Computed values

Compound & Space group & System & Theory & Average DOS within approximately ±0.2 eV of the Fermi level [states/eV per atom] \\
\hline
Zr6CO2 & P-31m & (10-10) surface, 9.7 Å film & PBEsol & 0.884 \\